DFT results

Ba2V2O7 (space group C2/m) by r2SCAN meta-GGA => mean electronic dielectric constant ε∞ 3.303, direction-averaged n(0) 1.817
In3Ga2Al2N7 (space group I-4m2) by DFT (PBEsol) (remark: doubtful) => low-frequency dielectric constant 11.8